| formula | symmetry | system | functional | mean outward shift of the defect site's first shell of neighbours [Å] | largest shift of a host atom [Å] |
|---|---|---|---|---|---|
| trigonal Ge7Sn | P3m1 | neutral Ge monovacancy (VGe) (site 7 of 7), supercell of 32 atoms | DFT-PBEsol | -0.400 | 0.533 |
| orthorhombic Ag2BrCl3Na2 | Pmm2 | neutral Cl antisite on the Br site (ClBr), biaxial ε∥ = +2.4%, (001) plane in the ordered lattice's basis, cell size 32 atoms | DFT-PBE | -0.074 | 0.097 |
| rhombohedral Tl3AsSe3 (thallium arsenic selenide) | R3m | neutral As antisite on the Tl site (AsTl), supercell of 28 atoms | DFT-r2SCAN | 0.006 | 0.353 |
| monoclinic CdMg2O4Zn | Pm | neutral O monovacancy (VO) (next to 1 Cd, 1 Mg and 2 Zn), supercell of 32 atoms | DFT-PBE | -0.069 | 0.460 |
| trigonal Al2Ga2N3P | P3m1 | neutral P antisite on the N site (PN) (site 2 of 3), supercell of 32 atoms | DFT-PBEsol | 0.237 | 0.377 |
| tetragonal GeSi2Sn | P-4m2 | neutral Si antisite on the Sn site (SiSn), supercell of 32 atoms | DFT-PBEsol | -0.173 | 0.173 |
| rutile-type ZrO2 | P42/mnm | neutral Zr vacancy, 24-atom cell | DFT-PBEsol | 0.444 | 1.046 |
| triclinic SSe3Sn2 | P-1 | neutral Se monovacancy (VSe) (site 3 of 3), supercell of 24 atoms | PBE+D3(BJ) | 0.019 | 0.607 |
| orthorhombic GaIn2Te3 | Immm | neutral Te antisite on the In site (TeIn), supercell of 30 atoms | DFT-r2SCAN | 0.091 | 0.145 |
| monoclinic AgAlO12Sb4 | P2/m | neutral Sb monovacancy (VSb) (site 2 of 2), supercell of 36 atoms | DFT-PBE | 0.152 | 0.391 |
| orthorhombic GeO8Sn3 | Immm | neutral Ge antisite on the Sn site (GeSn) (site 2 of 2), supercell of 24 atoms | DFT-PBEsol | -0.098 | 0.110 |
| monoclinic S2Se3TeZn6 | Pm | neutral S monovacancy (VS) (site 2 of 2), supercell of 24 atoms | DFT-r2SCAN | -0.053 | 0.690 |
| C15 HfZn2 | Fd-3m | neutral Zn vacancy, 24-atom cell | DFT-r2SCAN | -0.059 | 0.061 |
| rhombohedral GeSi4 | R3m | neutral Si antisite on the Ge site (SiGe) (site 2 of 2), supercell of 40 atoms | DFT-PBEsol | -0.035 | 0.042 |
| GeSiO4 | Pc | neutral O vacancy (site 4 of 4), 24-atom cell | DFT-PBEsol | -0.290 | 0.453 |
| zinc-blende indium antimonide | F-43m | neutral In monovacancy (VIn), supercell of 32 atoms | DFT-PBE | -0.432 | 0.432 |